Formula, Symmetry, System, Functional, Remark, Result
Mn2Ge, P6_3/mmc, -, DFT (r2SCAN), -, density of states within about 0.2 eV of the Fermi level 0.434 states/eV per atom; spin polarisation near the Fermi level 14.05 %; largest spin moment on one atom 3.136 μB
Mg2YPd4Al, R-3m, -, optB88-vdW, -, density of states within about 0.2 eV of the Fermi level 0.410 states/eV per atom
HfPd4Al3, R-3m, -, vdW-DF2, -, density of states within about 0.2 eV of the Fermi level 0.486 states/eV per atom
Ti7Nb3, C2/m, "(100) slab, 13.0 Å film", hybrid DFT (HSE06), -, density of states within about 0.2 eV of the Fermi level 1.054 states/eV per atom
Sc5MoN6, C2/m, "(010) slab, 4.7 Å film", r2SCAN+SOC, -, density of states within about 0.2 eV of the Fermi level 0.497 states/eV per atom
SrAu2AgZn2, P-3m1, "(10-10) slab, 7.7 Å film", DFT (PBEsol), -, density of states within about 0.2 eV of the Fermi level 0.353 states/eV per atom
ScV2, I4/mmm, -, rev-vdW-DF2, -, density of states within about 0.2 eV of the Fermi level 0.985 states/eV per atom; mean Fermi velocity 2.733 10⁵ m/s
Co4Pt3, I4/mmm, -, DFT (r2SCAN), -, density of states within about 0.2 eV of the Fermi level 0.787 states/eV per atom; spin polarisation near the Fermi level -61.39 %; largest spin moment on one atom 2.076 μB
Zr2NbIn, -, "(110) film, about 12 Å thick, with Pb for the outermost In", DFT (PBEsol), -, density of states within about 0.2 eV of the Fermi level 1.197 states/eV per atom
Nb3Rh7, C2/m, "(100) slab, 13.7 Å film", hybrid DFT (HSE06), -, density of states within about 0.2 eV of the Fermi level 0.504 states/eV per atom
lithium ozonide (LiO3), Imm2, "(100) slab, 8.2 Å film", hybrid DFT (HSE06), -, density of states within about 0.2 eV of the Fermi level 0.347 states/eV per atom
Ca6GaAl, I4/mmm, "(100) surface, 13.1 Å film", vdW-DF-cx, doubtful, density of states within about 0.2 eV of the Fermi level 0.896 states/eV per atom
CrNi5, P4/mmm, -, DFT (PBEsol), -, density of states within about 0.2 eV of the Fermi level 1.506 states/eV per atom; spin polarisation near the Fermi level -47.44 %; largest spin moment on one atom 0.658 μB
MgMnAu2, P4/mmm, "(110) surface, 6.8 Å film", DFT (PBEsol), -, density of states within about 0.2 eV of the Fermi level 0.451 states/eV per atom; largest spin moment on one atom 4.134 μB
CoAuSn4, P4/mmm, "(101) slab, 14.8 Å film", hybrid DFT (HSE06), -, density of states within about 0.2 eV of the Fermi level 0.405 states/eV per atom
Ti2GaC MAX phase, -, "(10-10) slab, 10.5 Å film", DFT (LDA), -, density of states within about 0.2 eV of the Fermi level 0.663 states/eV per atom
Ba4CuZn, P4/mmm, "(101) slab, 11.5 Å film", DFT (r2SCAN), -, density of states within about 0.2 eV of the Fermi level 0.988 states/eV per atom
LaScPd2Ga2, P-3m1, "(10-10) slab, 15.4 Å film", mBEEF, -, density of states within about 0.2 eV of the Fermi level 0.754 states/eV per atom
Pd8InSn2, Immm, "(001) slab, 18.2 Å film", N12, doubtful, density of states within about 0.2 eV of the Fermi level 0.348 states/eV per atom
Ti4AlC2S, P-6m2, "(11-20) slab, 7.8 Å film", GAM, -, density of states within about 0.2 eV of the Fermi level 0.611 states/eV per atom
InGaAsSb, P4mm, "(110) slab, 16.1 Å film", HISS, -, density of states within about 0.2 eV of the Fermi level 0.204 states/eV per atom
ordered Ta0.6Nb0.4W, P2/m, "(110) slab, 9.5 Å film", r2SCAN+SOC, doubtful, density of states within about 0.2 eV of the Fermi level 0.776 states/eV per atom
CuAl11, C2/m, "(100) slab, 14.5 Å film", DFT (r2SCAN), -, density of states within about 0.2 eV of the Fermi level 0.421 states/eV per atom
VPt5Ni6, Immm, "(001) slab, 16.9 Å film", HISS, -, density of states within about 0.2 eV of the Fermi level 0.680 states/eV per atom